Computed values

The reaction [C4H9S]* + MoO2Br2 → Br* + [C4H9S]MoO2Br* at a full inhibitor layer of butanethiol (bound by BuSH → C4H9S* + ½ H2; 5.6 per nm²), less one molecule per cell, on bare TiN(100) surface (in-plane cell area 1.78 nm², pressure of the gas 10 Pa) was studied in transition-state theory on r²SCAN+rVV10 (remark: not checked against measurements; a higher saddle may lie on the way; from a constrained structure, not a true saddle; in the adsorbed product the ligand only bridges to the surface; other bonds change too; the reference layer relaxed to a lower form; the top is only an upper limit; the top may be a constrained point on the way into the layer; the top of the way in, as none of the reaction's own was located; with estimated vibrations), where its log10 of the backward rate constant (s⁻¹) at 400 °C equals -2.0.